crystal & space group & case & functional & remark & result \\
\hline
h-BN & P63/mmc & Si on B's site next to a vacancy of B, at the measured lattice, charge -3, spin 1/2, about C1 symmetry, nucleus: N with 2 B at 1.44 to 1.57 Å and 1 Si at 1.69 Å, part of the defect, 1.69 Å from the atom with the most spin & r²SCAN on HSE06 geometries & in a test radical the isotropic part was over 25% off the all-electron value & isotropic hyperfine parameter A$_{iso}$ of ¹⁴N 26.7 MHz; ¹⁴N anisotropic hyperfine constant b (A∥ = a + 2b) 4.38 MHz \\
alpha-Al$_2$O$_3$ & - & Y dopant on an Al site next to a C dopant on an O site (YAl–CO), charge -1, spin 1/2, about C1 symmetry, nucleus: Al with 5 O at 1.88 to 2.09 Å and 1 C at 1.96 Å, 1.96 Å from the atom with the most spin & hybrid DFT (HSE06) & - & ²⁷Al C$_Q$ -14.0 MHz; asymmetry of the EFG tensor 0.10; spin-up minus spin-down electron count in the atom's Voronoi cell 0.006 electrons; integrated s spin density inside the atomic PAW sphere -0.002 electrons; N$_p$↑ − N$_p$↓ in the atom's PAW sphere -0.001 electrons; atomic d spin population ρ$_d$ (PAW sphere) 0.003 electrons \\
amorphous oxide of Ga and Zn in the atomic ratio 5:1 & - & Ga atom (bonded to 4 O; 3.03 Å from the defect) at an O vacancy holding one H (charge +1; as H on metal; the missing O was bonded to 3 Ga; nearest metals Ga at 1.8 Å, Ga at 1.8 Å, Ga at 2.0 Å, Zn at 2.9 Å and Ga at 3.0 Å) & DFT (r2SCAN) & not checked against measurements; a learned potential made the glass; without the cell's charged background, about 0.2 eV higher per unit of positive charge; with the core hole its sign may differ & initial-state Ga 1s core-level shift (CLS) from the mean Ga binding energy in the defect-free film 0.14 eV; Ga 1s binding energy shift without final-state effects, relative to the same atom in the absence of the defect -0.01 eV \\
oxygen vacancy near the a-SiO$_2$/β-Ga$_2$O$_3$($\bar{2}$01) interface & - & 2.9 Å into the β-Ga2O3 from interface 1, total charge +2, reaction: H in the O vacancy + H on a nearby anion → the vacancy + H2 & DFT (r2SCAN) & one path at one site in one model; not checked against measurements & forward energy barrier 0.54 eV; reverse reaction barrier 0.34 eV; E$_{FS}$ − E$_{IS}$ 0.21 eV \\
tetragonal InAlP$_2$ & P$\bar{4}$m2 & As dopant on an In site (AsIn), optimal growth conditions for doping, As at -0.02 eV and In at -0.76 eV on a chemical-potential scale where the pure elements are 0 & r²SCAN with HSE06 band edges & not checked against measurements & E$_{form}$ at the VBM (q = +2) -0.09 eV; E$_{form}$ at the VBM (q = +1) 0.53 eV; E$_{form}$ at the VBM (q = 0) 1.59 eV; E$_{form}$ at the VBM (q = -1) 3.71 eV; E$_{form}$ at the VBM (q = -2) 5.91 eV; energy of defect formation with the Fermi level at the gap centre 1.59 eV \\
clean Ge(111)-2×2 adatom surface & - & reaction SnCl4(g) → SnCl3* + Cl* (dissociative adsorption; SnCl3 goes to the Ge rest atom and Cl to the Ge adatom) at an adatom and the nearest rest atom (bare Ge and bare Ge), periodic surface cell, 1.66 nm² & r²SCAN+rVV10 & - & r(Sn-Ge), bond formed, in the product geometry 2.61 angstrom; r(Cl-Ge), bond formed, in the product geometry 2.18 angstrom \\
AlN(10-10), with one OH on each top Al and one H on each top N & - & Si atom (in Cl5Si2; bonded to 2 Cl and Si, and to O of the surface) of the adsorbed product of the step O-H* + Si2Cl6 → O-Si(SiCl3)Cl2* + HCl (SiCl3 = trichlorosilyl), coverage 1.08 per nm² & r²SCAN on r²SCAN+rVV10 geometries & the surface is metastable, as it has a lower form; the product may have lower forms & Bader effective charge of silicon in the ground state 2.40 e; Bader charge of Si with the core hole (hole charge included) 1.68 e; Bader electron gain ΔN of the adsorbate in response to core ionization (overestimates the transferred charge) 0.27 \\
hexagonal GaN & P6$_3$mc & interstitial Na at the threading screw (c-type) dislocation, [0001] Burgers vector, [0001] line, energetically preferred core among those found, defect–defect distance along the line 10.4 Å & DFT (r2SCAN) & this method missed its lab check in Si & dislocation binding energy for a Fermi level 1.02 eV above the valence band maximum, positive if attractive 1.66 eV; dislocation binding energy for a Fermi level 2.25 eV above the valence band maximum, positive if attractive 2.90 eV \\